HSE gives Si on C's site near the interface of SiO2 on 4H-SiC(1-100) (0.2 Å into the amorphous SiO2 from interface 2, at a site bonded to 1 O + 3 Si) (remark: one site in one model; shallow levels aren't counted; its depth differs with its charge) a favored charge state with the Fermi energy at the 4H-SiC VBM of 2 e and a most stable charge state when EF lies at the CBM of 4H-SiC of 0.00 e.